{"compound": "low-density a-InGaZnO₄ model with ρ = 4.75 g·cm⁻³", "system": "O atom (bonded to 2 In and 1 Ga at 1.85 to 2.12 Å), defect-free, quenched sample 8", "method": "r2SCAN with semicore states", "remark": "such values missed their lab check; a learned potential made the glass", "C_Q (e²qQ/h) of ¹⁷O [MHz]": 5.12}